Simulation summary

r²SCAN predicts that an In atom (bonded to 5 O at 2.01 to 2.35 Å) in a-InGaZnO4 at a low density of 5.53 g/cm³ (quenched sample no. 2, free of defects) (remark: such values missed their lab check, which had only other elements; a learned potential made the glass) has a C_Q (e²qQ/h) of ¹¹⁵In of -373 MHz and a quadrupole asymmetry parameter η of 0.67.